{"compound": "Ba4Si4O11", "space_group": "No. 4", "method": "r2SCAN meta-GGA", "bulk modulus B0 [GPa]": 62}
{"compound": "AuAlS2", "space_group": "No. 122", "method": "r2SCAN meta-GGA", "volume [Å3/atom]": 21}